First-principles data

formula & space group & case & method & result \\
\hline
Ba3 Cl2 In2 O5 & I4/mmm, No. 139 & p-type transport & r2SCAN+SOC & absolute Seebeck coefficient S(T = 300 K) at doping level N = 1e+18 cm⁻³ 562 μV K⁻¹; absolute Seebeck coefficient S(T = 300 K) at doping level N = 1e+19 cm⁻³ 364 μV K⁻¹; absolute Seebeck coefficient S(T = 300 K) at doping level N = 1e+20 cm⁻³ 167 μV K⁻¹; absolute Seebeck coefficient S(T = 300 K) at doping level N = 1e+21 cm⁻³ 25 μV K⁻¹ \\
Pd$_{2}$In$_{2}$O$_{7}$ pyrochlore & - & p-type transport & r2SCAN+SOC & absolute Seebeck coefficient S(T = 300 K) at doping level N = 1e+18 cm⁻³ 672 μV K⁻¹; absolute Seebeck coefficient S(T = 300 K) at doping level N = 1e+19 cm⁻³ 475 μV K⁻¹; absolute Seebeck coefficient S(T = 300 K) at doping level N = 1e+20 cm⁻³ 288 μV K⁻¹; absolute Seebeck coefficient S(T = 300 K) at doping level N = 1e+21 cm⁻³ 136 μV K⁻¹ \\
Bi2 O3 & Pbcn, No. 60 & p-type transport & r2SCAN+SOC & absolute Seebeck coefficient S(T = 300 K) at doping level N = 1e+18 cm⁻³ 638 μV K⁻¹; absolute Seebeck coefficient S(T = 300 K) at doping level N = 1e+19 cm⁻³ 440 μV K⁻¹; absolute Seebeck coefficient S(T = 300 K) at doping level N = 1e+20 cm⁻³ 248 μV K⁻¹; absolute Seebeck coefficient S(T = 300 K) at doping level N = 1e+21 cm⁻³ 81 μV K⁻¹ \\
CaHI & P4/nmm & holes & HSE06+SOC & absolute Seebeck coefficient S(T = 300 K) at doping level N = 1e+18 cm⁻³ 481 μV K⁻¹; absolute Seebeck coefficient S(T = 300 K) at doping level N = 1e+19 cm⁻³ 287 μV K⁻¹; absolute Seebeck coefficient S(T = 300 K) at doping level N = 1e+20 cm⁻³ 121 μV K⁻¹; absolute Seebeck coefficient S(T = 300 K) at doping level N = 1e+21 cm⁻³ 41 μV K⁻¹ \\
B1 O5 P1 Pb1 & P3$_{1}$21, No. 152 & conduction electrons & r2SCAN+SOC & absolute Seebeck coefficient S(T = 300 K) at doping level N = 1e+18 cm⁻³ -632 μV K⁻¹; absolute Seebeck coefficient S(T = 300 K) at doping level N = 1e+19 cm⁻³ -434 μV K⁻¹; absolute Seebeck coefficient S(T = 300 K) at doping level N = 1e+20 cm⁻³ -240 μV K⁻¹; absolute Seebeck coefficient S(T = 300 K) at doping level N = 1e+21 cm⁻³ -74 μV K⁻¹ \\
B1 Mg3 N3 & P6$_{3}$/mmc, No. 194 & conduction electrons & HSE06+SOC & absolute Seebeck coefficient S(T = 300 K) at doping level N = 1e+18 cm⁻³ -363 μV K⁻¹; absolute Seebeck coefficient S(T = 300 K) at doping level N = 1e+19 cm⁻³ -177 μV K⁻¹; absolute Seebeck coefficient S(T = 300 K) at doping level N = 1e+20 cm⁻³ -50 μV K⁻¹ \\
Y(SeO3)F & P21/m & electrons & r2SCAN+SOC & absolute Seebeck coefficient S(T = 300 K) at doping level N = 1e+18 cm⁻³ -592 μV K⁻¹; absolute Seebeck coefficient S(T = 300 K) at doping level N = 1e+19 cm⁻³ -395 μV K⁻¹; absolute Seebeck coefficient S(T = 300 K) at doping level N = 1e+20 cm⁻³ -204 μV K⁻¹; absolute Seebeck coefficient S(T = 300 K) at doping level N = 1e+21 cm⁻³ -63 μV K⁻¹ \\
As4 Ge1 Se8 & F$\bar{4}$3m, No. 216 & p-type transport & HSE06+SOC & absolute Seebeck coefficient S(T = 300 K) at doping level N = 1e+18 cm⁻³ 571 μV K⁻¹; absolute Seebeck coefficient S(T = 300 K) at doping level N = 1e+19 cm⁻³ 375 μV K⁻¹; absolute Seebeck coefficient S(T = 300 K) at doping level N = 1e+20 cm⁻³ 196 μV K⁻¹; absolute Seebeck coefficient S(T = 300 K) at doping level N = 1e+21 cm⁻³ 55 μV K⁻¹ \\